We ran DFT-r2SCAN on a free-standing 1.84 nm thick (110) film of CuAl2 (copper dialuminide) (I4/mcm) (17-atomic-layer slab with two Al-terminated surfaces, each cleaved 1.35 Å above the underlying Al layer, top side carrying an ordered N adlayer of 4.9 × 10¹⁴ atoms/cm²) and found that its relaxed interlayer distance between layers 1 and 2 from the top is 1.236 Å, its relaxed interlayer distance between layers 2 and 3 from the top is 0.994 Å and its relaxed interlayer distance between layers 3 and 4 from the top is 0.827 Å. We ran DFT-r2SCAN on a free-standing 0.75 nm thick (110) film of CoSi2 (cobalt disilicide) (Fm-3m) (thickness: 4 atomic layers, adsorbate: O (ordered, top side only), coverage: 5 atoms/nm²) and found that its relaxed interlayer distance between layers 1 and 2 from the top is 1.854 Å, its relaxed interlayer distance between layers 2 and 3 from the top is 1.896 Å and its relaxed interlayer distance between layers 3 and 4 from the top is 1.831 Å. When a free-standing 2.18 nm thick (111) film of NiSi2 (nickel disilicide) (Fm-3m) (atomic layers: 21, termination: Si on Ni (both surfaces), as-cut outer layer spacing: 0.78 Å) is calculated with DFT-r2SCAN, the relaxed interlayer distance between layers 1 and 2 from the top is 0.709 Å, the relaxed interlayer distance between layers 2 and 3 from the top is 0.688 Å and the relaxed interlayer distance between layers 3 and 4 from the top is 1.592 Å. We ran DFT-r2SCAN on a free-standing 0.67 nm thick (110) film of Mo (molybdenum) (Im-3m) (thickness: 3 atomic layers, adsorbate: H (ordered, top side only), coverage: 7.1 atoms/nm²) and found that its relaxed interlayer distance between layers 1 and 2 from the top is 2.182 Å and its relaxed interlayer distance between layers 2 and 3 from the top is 2.144 Å.